Computed values

compound; case; functional; result
monoclinic HfO₂; interstitial fluorine next to interstitial hydrogen, total spin moment of 1 μB in the +1 charge state and 0 μB in the 0 charge state; HISS; "mass-weighted displacement ΔQ between the charge states (+1/0) 3.78 amu^½ Å; largest displacement of an atom between the charge states (+1/0) 0.31 Å"
alpha-quartz SiO₂; beryllium replacing silicon, total spin moment of 1 μB in the -1 charge state and 0 μB in the -2 charge state; r²SCAN; "mass-weighted displacement ΔQ between the charge states (-1/-2) 1.21 amu^½ Å; largest displacement of an atom between the charge states (-1/-2) 0.07 Å"